Computed values

r2SCAN meta-GGA run on Ti3Ir4In (space group P4/mmm, tetragonal), Pb at the In position (Pb_{In}), 1 of 4 replaced finished: length of lattice vector a = 4.143 Å, c = 7.186 Å, ⟨d⟩ from the doped site to its 12 NNs = 2.865 Å, change in cell volume per atom = 0.669 %